Computed values

At the PET-MAD, on structures that it relaxed and DFT didn't level, the (001) surface of TiTa3B4 (No. 25) (remark: on the Ti side of (001), O nearest to Ti, H to B) shows a barrier to splitting adsorbed H2O by a learned potential, which relaxed the structures of 0.20 eV and a transition-state energy for splitting H2O by a learned potential, which relaxed the structures of -0.75 eV.

At the PET-MAD, on structures that it relaxed and DFT didn't level, the (100) surface of rock-salt scandium mononitride (remark: on (100), O next to Sc, H to N and Sc) shows a barrier to splitting adsorbed H2O by a learned potential, which relaxed the structures of 0.07 eV and a transition-state energy for splitting H2O by a learned potential, which relaxed the structures of -0.69 eV.

At the PET-MAD, on structures that it relaxed and DFT didn't level, the (0001) surface of hafnium tin carbide MAX phase (remark: on the Hf side of (0001), next to Hf) shows a barrier to splitting adsorbed H2O by a learned potential, which relaxed the structures of 0.19 eV, a transition-state energy for splitting H2O by a learned potential, which relaxed the structures of -0.776 eV and an energy of H2O's fragments side by side by a learned potential, which relaxed the structures of -4.42 eV.

According to PET-MAD, on structures that it relaxed and DFT didn't, the (10-17) surface of Hf2Ta2C3 (No. 166) (remark: on (10−17), next to Ta) has a barrier to splitting adsorbed H2O by a learned potential, which relaxed the structures of 0.36 eV, a transition-state energy for splitting H2O by a learned potential, which relaxed the structures of -0.66 eV and an energy of H2O's fragments side by side by a learned potential, which relaxed the structures of -2.62 eV.

According to PET-MAD, on structures that it relaxed and DFT didn't, the (11-21) surface of MoAlSi (No. 153) (remark: on (11−21), O nearest to Al, H to Si) has a barrier to splitting adsorbed H2O by a learned potential, which relaxed the structures of 0.51 eV and a transition-state energy for splitting H2O by a learned potential, which relaxed the structures of -0.50 eV.

According to PET-MAD, on structures that it relaxed and DFT didn't, the (10-11) surface of V3Mo3Ge2 (No. 155) (remark: on (10−11), next to V) has a barrier to splitting adsorbed H2O by a learned potential, which relaxed the structures of 0.35 eV and a transition-state energy for splitting H2O by a learned potential, which relaxed the structures of -0.48 eV.

At the PET-MAD, on structures that it relaxed and DFT didn't level, the (001) surface of BaPt2Al (No. 59) (remark: on (001), O next to Ba, H to Ba and Pt) shows a barrier to splitting adsorbed H2O by a learned potential, which relaxed the structures of 0.13 eV and a transition-state energy for splitting H2O by a learned potential, which relaxed the structures of -0.87 eV.

At the PET-MAD, on structures that it relaxed and DFT didn't level, the (121) surface of GdNiO3 (Pnma) (remark: on (121), O next to Ni, H to Ni and O) shows a barrier to splitting adsorbed H2O by a learned potential, which relaxed the structures of 0.22 eV and a transition-state energy for splitting H2O by a learned potential, which relaxed the structures of -0.89 eV.

At the PET-MAD, on structures that it relaxed and DFT didn't level, the (113) surface of HfAu9 (C2/m) (remark: on (113), O next to Hf, H to Au and Hf) shows a barrier to splitting adsorbed H2O by a learned potential, which relaxed the structures of 0.54 eV, a transition-state energy for splitting H2O by a learned potential, which relaxed the structures of -0.74 eV and an energy of H2O's fragments side by side by a learned potential, which relaxed the structures of -1.74 eV.